{"compound": "clean (100) surface of TiN", "system": "tetrakis(dimethylamido)hafnium adsorbed on a full inhibitor layer of 3-hexyne (bound by hexyne → C6H9* + ½ H2; 2.8 per nm²), 10 Pa gas pressure, 1.78 nm² cell", "method": "transition-state theory on rev-vdW-DF2//r²SCAN+rVV10", "remark": "not checked against measurements; its electronic state is in doubt; with estimated vibrations", "log10 of the equilibrium fractional coverage by the intact molecule, ignoring reactions (250 °C)": -10.3}